[DD-PBE0 on HSE06 geometries] C (space group Fd-3m), substitutional Ag, charge -2, spin 1/2, about Cs symmetry, nucleus: C with 4 C at 1.52 to 1.55 Å, 5.34 Å from the atom with the most spin, mean of 2 alike: ¹³C isotropic hyperfine parameter a_iso = 20.4 MHz, b(¹³C) (where A∥ = a + 2b) = 1.69 MHz, N↑ − N↓ in the atom's Voronoi cell = 0.014 electrons